We ran HSE06+D3(BJ) on Hf2Br5Cl in Amm2 and found that its calculated E_gap is 0.68 eV.